tetragonal AuBaGa2Pd [P4/nmm, No. 129] by DFT (r2SCAN) => volume-specific absorption cross-section σ_abs/V of a small sphere in H₂O (400–700 nm) 27 μm²/μm³, volume-specific absorption cross-section σ_abs/V of a small sphere in H₂O (700–1350 nm) 4.7 μm²/μm³